Computed values

compound; symmetry; system; theory; result
Co6BSn2; No. 189; -; r²SCAN; "DOS within ~0.2 eV of E_F 0.680 states/eV per atom; near-E_F spin polarization -71.14 %; largest atomic spin magnetic moment 1.481 μ_B"
FePt6Zn; No. 123; -; vdW-DF-C09; "DOS within ~0.2 eV of E_F 0.764 states/eV per atom; near-E_F spin polarization -1.78 %; largest atomic spin magnetic moment 3.121 μ_B"
Nb5In3; No. 65; -; LDA; DOS within ~0.2 eV of E_F 0.644 states/eV per atom
ZrNbMn4; No. 216; parallel spin alignment; GAM; "DOS within ~0.2 eV of E_F 0.774 states/eV per atom; near-E_F spin polarization 43.16 %; largest atomic spin magnetic moment 1.855 μ_B"